CH3O adsorbed on Ru(0001) precovered with 1.3 hfac per nm² (1.59 nm² cell, hfac: hexafluoroacetylacetonate) was studied in rev-vdW-DF2 (remark: this method missed its lab check on clean surfaces; the clean surface's cell may differ in width), where its change in adsorption energy from the clean surface (positive if weaker) equals -0.20 eV.
Within optB88-vdW//rev-vdW-DF2, Si2H6 adsorbed on Si-terminated CoSi2(111) precovered with 1.3 iPr-amd per nm² (1.49 nm² cell, iPr-amd: N,N'-diisopropylacetamidinate) (remark: the same calculation in rev-vdW-DF2 missed its lab check on clean surfaces; the clean surface's cell may differ in width) is found to have a change in adsorption energy from the clean surface (positive if weaker) of -0.02 eV.
NbF5 adsorbed on Nb-precovered (16.9 nm⁻²) Si-terminated NbSi2(10-12) (1.53 nm² cell) was studied in optB88-vdW//rev-vdW-DF2 (remark: the same calculation in rev-vdW-DF2 missed its lab check on clean surfaces; the surface itself rearranges; an adsorbed state may be short-lived; it may split as it lands; a ligand has nearly left the adsorbed molecule; the layer has a lower arrangement that the search missed; the layer is metastable), where its change in adsorption energy from the clean surface (positive if weaker) equals -4.43 eV.
Within optB88-vdW//rev-vdW-DF2, Ir(CH3NC(CH3)NCH2)(CO)2 adsorbed on Ir(111) precovered with 6.2 CN per nm² (1.61 nm² cell) (remark: the same calculation in rev-vdW-DF2 missed its lab check on clean surfaces; the layer rearranges into a higher form than its reference, and a lower one may exist; the search may have missed a lower arrangement of the layer; it binds differently on the clean surface) is found to have a change in adsorption energy from the clean surface (positive if weaker) of 0.21 eV.
SiHI2 on the Ni-terminated (100) surface of δ-Ni2Si (axes b < a < c) bearing 5.7 CO species per nm² (1.05 nm² cell) was studied in rev-vdW-DF2 (remark: this method missed its lab check on clean surfaces; the layer rearranges into a higher form than its reference, and a lower one may exist; an adsorbed state may be short-lived), where its change in adsorption energy from the clean surface (positive if weaker) equals 0.86 eV.
AlCl3 adsorbed on F-precovered (15.1 nm⁻²) Al-terminated Al3Ta(110) (1.4 nm² cell) was studied in optB88-vdW//rev-vdW-DF2 (remark: the same calculation in rev-vdW-DF2 missed its lab check on clean surfaces; the surface itself rearranges; the layer rearranges into a lower form than its reference; it may split as it lands; the search may have missed a lower arrangement of the layer; may include a further rebuilding of the surface; it binds differently on the clean surface), where its change in adsorption energy from the clean surface (positive if weaker) equals 0.65 eV.
Within rev-vdW-DF2, Mo(CH2CHCH2)Cp(CO)2 adsorbed on Mo(321) precovered with 6.6 CO per nm² (1.67 nm² cell) (remark: this method missed its lab check on clean surfaces; an adsorbate's ring lies on the surface, and has nearly left its metal; an adsorbed state may be short-lived) is found to have a change in adsorption energy from the clean surface (positive if weaker) of 1.95 eV.
Within optB88-vdW//rev-vdW-DF2, Al(C2H5)3 adsorbed on Al-terminated RuAl(100) precovered with 5.6 Cl per nm² (1.07 nm² cell) (remark: the same calculation in rev-vdW-DF2 missed its lab check on clean surfaces; the search may have missed a lower arrangement of the layer; it binds differently on the clean surface) is found to have a change in adsorption energy from the clean surface (positive if weaker) of -0.24 eV.
TiCl4 adsorbed on aluminum-terminated Al3Ti(110) after deposition of 17.1 at./nm² of aluminum (1.4 nm² cell) was studied in RPBE//rev-vdW-DF2 (remark: the same calculation in rev-vdW-DF2 missed its lab check on clean surfaces; includes a transfer of charge that depends on the cell, and is probably overstated; it binds differently on the clean surface), where its change in adsorption energy from the clean surface (positive if weaker) equals 1.23 eV.
Within r2SCAN+rVV10//rev-vdW-DF2, Ni(cyclo[CCHCHCHCH]) adsorbed on Si-terminated NiSi2(111) precovered with 15.6 Ni per nm² (1.15 nm² cell) (remark: the same calculation in rev-vdW-DF2 missed its lab check on clean surfaces; an adsorbed state may be short-lived; it binds differently on the clean surface) is found to have a change in adsorption energy from the clean surface (positive if weaker) of 0.45 eV.
Within optB88-vdW//rev-vdW-DF2, SiH2CH3 adsorbed on Ni/Si-terminated NiSi(111) precovered with 0.6 iPr-dad per nm² (1.54 nm² cell, iPr-dad: 1,4-diisopropyl-1,4-diazabutadiene) (remark: the same calculation in rev-vdW-DF2 missed its lab check on clean surfaces; the clean surface's cell may differ in width) is found to have a change in adsorption energy from the clean surface (positive if weaker) of -0.04 eV.
Within rev-vdW-DF2, HI adsorbed on Si-terminated PtSi(011) (axes b < a < c) precovered with 6.3 I per nm² (1.58 nm² cell) (remark: this method missed its lab check on clean surfaces; the surface itself rearranges; an adsorbed state may be short-lived) is found to have a change in adsorption energy from the clean surface (positive if weaker) of 0.03 eV.